With PBE, we obtain for a nanosheet of In$_{8}$Se$_{5}$S$_{3}$ an electron affinity of 4.52 eV.

Calculations on a (100)-oriented orthorhombic NiSi surface (space group Pnma) (5.1 Å film) with WC yield a work function of 4.81 eV. In the lab, NiSi (Pnma) shows a work function of 4.7 eV.

Calculations on silicon-site germanium in TiSi (space group Cmmm) (under +1.2% of biaxial strain in the (100) plane, 12.5% Ge) with PBE yield a density of states within about 0.4 eV of the Fermi level of 0.592 states/eV per atom.

With PBEsol, we obtain for TaAgCu$_{2}$Se$_{4}$ (space group P$\bar{4}$2m) a volume of 23.8 Å³/atom.

Calculations on a neutral tellurium vacancy (next to 2 Al and 2 Cd) in AlCd$_{2}$AgTe$_{4}$ (space group Pmm2) (32-atom cell, from the pure elements) with r²SCAN yield a formation energy of 3.49 eV.

With PBE, we obtain for P substituting for Si (site 2 of 3) in Ti2Si3C5 (space group R3m) (11.1% P) a lattice constant a of 3.155 Å, a lattice constant c of 39.96 Å, a mean distance from the doped site to its 4 nearest neighbours of 1.844 Å and a change in volume per atom of -0.523 %.

With mBJ, we obtain for neutral lithium on the germanium site in LiBGeO$_{4}$ (space group I$\bar{4}$) (35-atom cell) a theoretical widest gap near the Fermi level of 3.386 eV and a theoretical gap between filled and empty levels of 0.000 eV.

With PET-OMat-S (machine-learned potential), we obtain for a neutral gallium-on-indium antisite defect (site 1 of 2) in In2GaAlO6 (space group R3) (40-atom cell, from the pure elements) a formation energy of -0.48 eV.

Calculations on a (10$\bar{1}$0)-oriented PbSn$_{2}$S$_{3}$ surface (space group P$\bar{3}$m1) (10.8 Å film) with PBEsol yield an ionization potential of 4.62 eV.

With rSCAN, we obtain for aluminum-site cadmium in AlRh$_{3}$ (space group P6$_{3}$/mmc) (1 in 6) (remark: doubtful: it includes the strain energy of another functional's geometry) a substitution energy of 2.35 eV.

With SevenNet-0+D3(BJ) (machine-learned potential), we obtain for PtS$_{2}$ (space group P$\bar{3}$m1) a formation energy of -0.46 eV/atom. In experiments on it, the formation enthalpy is -26.64 kcal/mol, or -0.3851 eV/atom (298 K).

With PBE, we obtain for silicon-site arsenic (site 5 of 6) in Ge$_{2}$Si$_{3}$ (space group R3m) (1 in 24) a substitution energy of 0.40 eV.